First-principles data

At the rev-vdW-DF2 level, HgPt₃Al₈ in Pm-3m (remark: doubtful) shows an electronic DOS in a window of about ±0.4 eV centered on the Fermi energy of 0.399 states/eV per atom.
At the LDA+SOC level, Cs₂NaIrCl₆ in P-3m1 shows a theoretical band gap Eg of 1.68 eV.
At the r²SCAN level, In2Al3N5 in R-3m (at 7.5 GPa) shows a lowest ω_opt(Γ) (< 0 if imaginary) of 96.68 1/cm, a κl,avg (300 K) of 16.43 W m⁻¹ K⁻¹, a lattice thermal conductivity perpendicular to the c axis at 300 K of 18.28 W m⁻¹ K⁻¹, a lattice thermal conductivity parallel to c (300 K) of 12.72 W m⁻¹ K⁻¹ and an average lattice thermal conductivity of the isotopically pure crystal at 300 K of 16.45 W m⁻¹ K⁻¹.
At the r²SCAN+D3(BJ) level, RbNa₂SbO₄ in I-42m (+1% isotropic strain within the (001) plane) shows a lowest ω_opt(Γ) (< 0 if imaginary) of 107.8 1/cm, an ε∞ (isotropic average) of 2.725, a long-wavelength index of refraction (isotropic average) of 1.651 and a linear birefringence (e-ray index minus o-ray index) of 0.017.